Computed values

Measurements on Tl4SiS4 (phase not stated) find a band gap of 2.2 eV. DFT-HSE06 gives monoclinic Tl4SiS4 in Cc a calculated width of the largest electronic gap close to EF of 2.654 eV and a calculated HOMO-LUMO energy gap ΔEHL of 2.654 eV. DFT (LDA) gives the point defect Ir_Co in cubic CoTaGe in F-43m (on 1 of 8 sublattice sites) a calculated width of the largest electronic gap close to EF of 0.975 eV and a calculated HOMO-LUMO energy gap ΔEHL of 0.975 eV. AM05 gives a (110)-oriented surface of tetragonal AuPd5Mg4 in P4/mmm (film 9.1 angstroms in thickness) (remark: doubtful) an electronic density of states near the Fermi level (within about 0.2 eV) of 0.372 states/eV per atom. DFT-r2SCAN predicts that the (110) surface of ZrRuRhGa in F-43m (4.4 Å film) has an E_surf of 2.0 J/m2. r2SCAN+SOC gives a (10-10)-oriented surface of hexagonal Al3AuPt2Zr3 in P-62m (film 5.9 angstroms in thickness) an electronic density of states near the Fermi level (within about 0.2 eV) of 0.637 states/eV per atom. DFT-PBEsol predicts that tetragonal ZnPt7Si2 in I4/mmm (remark: doubtful: it relaxed to a cell whose proportions differ from the given one's by over 8%) has an electronic density of states near the Fermi level (within about 0.4 eV) of 0.414 states/eV per atom. HSE12s predicts that the (010) surface of Fr2Zn2Te3 in C2/m (4.5 Å film) (remark: doubtful: the cells may differ in a second way, such as a distortion that only some of them made, so their differences needn't come from the stated change) has an E_vac − E_CBM of 2.1 eV. r2SCAN+rVV10 gives NiPSe3 in C2/m (remark: not the ground state) a cell volume per atom of 22 A^3/atom. DFT (LDA) predicts that triclinic GaSn6Ge8C3 in P1 (long dopant–dopant distance) has an electronic density of states near the Fermi level (within about 0.4 eV) of 0.120 states/eV per atom. DFT (LDA) gives monoclinic Mo3WP6SbAs in Cm (remark: doubtful: it includes the strain energy of another functional's geometry) a formation energy of -0.4 eV atom⁻¹. DFT-HSE06 gives the point defect Sn_Ge in orthorhombic NiCoGe4 in Fmmm (on 1 of 16 sublattice sites) a substitution energy E_sub of 0.4 eV. SG4 gives orthorhombic GaZn3Ag4Ba2 in C222 an electronic density of states near the Fermi level (within about 0.4 eV) of 0.522 states/eV per atom. TASK gives the point defect Bi_Sn in a sheet of Sn2GeS2Se4 (x_Bi = 25%) a calculated width of the largest electronic gap close to EF of 0.533 eV and a calculated HOMO-LUMO energy gap ΔEHL of 0.000 eV. optB86b-vdW gives the neutral point defect Hf_i in trigonal Bi2Hf4AsP in P-3m1 (cell size N_atoms = 32) an electronic density of states near the Fermi level (within about 0.4 eV) of 0.380 states/eV per atom. DFT-r2SCAN gives Sb substituting for Se in Rb2Cd2OSe2 in C2/m (1 in 8) a calculated width of the largest electronic gap close to EF of 1.342 eV and a calculated HOMO-LUMO energy gap ΔEHL of 0.000 eV. r2SCAN+SOC predicts that hexagonal HgMgI2 in P63/mmc has a formation energy of -0.9 eV atom⁻¹.